Simulation summary

Within r2SCAN, the ordered Sr0.5Ca0.5Au2(0001) surface [P6/mmm, #191] (2 Au termination above Ca) is found to have a work function φ of 4.95 eV.
Within r2SCAN, the LaNi2Sn2(101) surface [P4/nmm, #129] (La termination above NiSn) is found to have a work function φ of 3.21 eV.
Within r2SCAN, the L21 YCu2In(111) surface (Cu termination above In) is found to have a work function φ of 4.11 eV.
Within r2SCAN, the (100) surface of NiSi3P3 [P21] (ending in half a plane of Si over 2 P) is found to have a work function φ of 5.06 eV.
Within r2SCAN, the MnP-type iron arsenide(100) surface [Pnma, #62] (As termination above As) is found to have a work function φ of 5.11 eV.
the Fe7Co(101) surface [P4/mmm, #123] (2 Fe termination above FeCo) was studied in r2SCAN, where its work function φ equals 3.87 eV.
The (001) surface of CoNiAl2 [P4/mmm] (ending in Ni over Al) was studied in r2SCAN, where its work function φ equals 4.28 eV.
Within r2SCAN, the Mg2CoRh5B2(210) surface [P4/mbm, #127] (Mg termination above Mg and CoRh3) is found to have a work function φ of 4.14 eV.
the CaCu5-type YCu5(10-10) surface [P6/mmm, #191] (Cu termination above 2 Cu) was studied in r2SCAN, where its work function φ equals 4.31 eV.
the CaCoNiSi2(001) surface [I-4m2, #119] (Ca termination above Si) was studied in r2SCAN, where its work function φ equals 2.61 eV.
Within r2SCAN, the (101) surface of Fe3Co4Ge [P4/mmm] (ending in 2 Co over 2 Fe) is found to have a work function φ of 4.10 eV.
the LaNi4B(10-11) surface [P6/mmm, #191] (La termination above Ni) was studied in r2SCAN, where its work function φ equals 2.71 eV.